## tetragonal Pb5C3Ge2 (space group I-4m2)
HSE06 hybrid DFT results
formation energy: 1.1 eV per atom

## tetragonal CaSrO2 (space group I41/amd)
vdW-DF-C09 results
shear modulus (Hill average): 73.83 GPa
Young's modulus (Hill average): 180.9 GPa
energy relative to the R-3m structure: 7.83 meV/atom
Poisson's ratio (Hill average): 0.225
longitudinal speed of sound in a polycrystal: 6.919 km/s